At the MACE-MPA-0 (machine-learned potential) level, GaAlAs2 (Ima2) shows a ΔE relative to the R3m configuration of -0.260 meV/atom.
According to PBEsol, ordered InP₀.₅As₀.₅ (Ima2) has a ΔE relative to the R3m configuration of -0.643 meV/atom.